* W2Ca3BaO6F8 (#1): LDA (remark: doubtful: it includes the strain energy of another functional's geometry) E_mix (ref. Ba2WO3F4 and Ca2WO3F4, both Cc) -26.27 meV per atom
* WCaBaO3F4 (#9): PBEsol (remark: doubtful: the cell and its end members may not have kept one structure) E_mix (ref. Ba2WO3F4 and Ca2WO3F4, both Cc) -13.98 meV per atom